DFT results

cubic silver sulfide AgS2 (Pa-3) was studied in PBEsol, where its coherence length ξ of the defect-free superconductor equals 173 nm, its electron–phonon coupling constant times mean square phonon energy equals 252 meV², its spread of SC gap Δ(k) over the FS equals 23 %, its clean-limit London penetration depth equals 55 nm and its logarithmic average phonon frequency ω_log equals 14.7 meV. Within r²SCAN+rVV10, rhombohedral K3SbBr6 (R-3) is found to have a total magnetic moment per atom of 0.0 μ_B/atom. Within r²SCAN, for the best-conducting or the mean polarisation, cubic CaBi intermetallic (Pm-3m) is found to have a lowest plasmon energy ħω_p (highest-conductivity or averaged polarization) of 2.44 eV. triclinic Th2Te4O11Cl2 (P-1) was studied in r²SCAN+rVV10, where its total magnetic moment per atom equals 0.0 μ_B/atom.